{"formula": "Zn6HfSc2", "sg": "P6/mmm", "xc": "r2SCAN", "color coordinate L*": 75, "a* value": 4, "CIELAB b*": 8, "chroma in the CIE L*a*b* colour space": 9}
{"formula": "GaPtRuTi", "sg": "I-4m2", "xc": "r2SCAN", "color coordinate L*": 77, "a* value": 1, "CIELAB b*": -4, "chroma in the CIE L*a*b* colour space": 4}
{"formula": "ScTiCuGa", "sg": "F-43m", "xc": "r2SCAN", "color coordinate L*": 70, "a* value": 4, "CIELAB b*": -2, "chroma in the CIE L*a*b* colour space": 5}
{"formula": "ZnAuAgY", "sg": "F-43m", "xc": "r2SCAN", "color coordinate L*": 84, "a* value": -1, "CIELAB b*": 32, "chroma in the CIE L*a*b* colour space": 32}
{"formula": "SnGaPd6", "sg": "P4/mmm", "xc": "r2SCAN", "color coordinate L*": 85, "a* value": 0.00, "CIELAB b*": 3, "chroma in the CIE L*a*b* colour space": 3}
{"formula": "Ca7Si3N2", "sg": "P2/m", "xc": "r2SCAN", "color coordinate L*": 65, "a* value": -4, "CIELAB b*": 0.00, "chroma in the CIE L*a*b* colour space": 4}
{"formula": "Ti5Si3O", "sg": "P63/mcm", "xc": "r2SCAN", "color coordinate L*": 77, "a* value": -1, "CIELAB b*": 3, "chroma in the CIE L*a*b* colour space": 4}
{"formula": "Al2Ir3Ti", "sg": "P4/mmm", "xc": "r2SCAN", "color coordinate L*": 75, "a* value": 3, "CIELAB b*": 3, "chroma in the CIE L*a*b* colour space": 4}
{"formula": "In3AgSr4", "sg": "P4/mmm", "xc": "r2SCAN", "color coordinate L*": 80, "a* value": 4, "CIELAB b*": 2, "chroma in the CIE L*a*b* colour space": 4}
{"formula": "GaCoSr", "sg": "P4/nmm", "xc": "r2SCAN+rVV10", "color coordinate L*": 77, "a* value": 1, "CIELAB b*": 8, "chroma in the CIE L*a*b* colour space": 8}
{"formula": "GaCaGe", "sg": "C2/m", "xc": "r2SCAN", "color coordinate L*": 78, "a* value": 0.00, "CIELAB b*": -1, "chroma in the CIE L*a*b* colour space": 1}
{"formula": "Zn6LaSr5", "sg": "Cmmm", "xc": "r2SCAN", "color coordinate L*": 83, "a* value": -4, "CIELAB b*": 7, "chroma in the CIE L*a*b* colour space": 8}
{"formula": "Ta4MoAs4", "sg": "I4/m", "xc": "r2SCAN", "color coordinate L*": 75, "a* value": 0.00, "CIELAB b*": 6, "chroma in the CIE L*a*b* colour space": 6}
{"formula": "ZnTiZr4", "sg": "Cmmm", "xc": "r2SCAN", "color coordinate L*": 81, "a* value": -1, "CIELAB b*": 2, "chroma in the CIE L*a*b* colour space": 2}
{"formula": "PdRh2MgB", "sg": "P4/mmm", "xc": "r2SCAN", "color coordinate L*": 81, "a* value": 1, "CIELAB b*": -1, "chroma in the CIE L*a*b* colour space": 2}
{"formula": "ZnAg5Ca2", "sg": "Cmcm", "xc": "r2SCAN", "color coordinate L*": 92, "a* value": -1, "CIELAB b*": 2, "chroma in the CIE L*a*b* colour space": 2}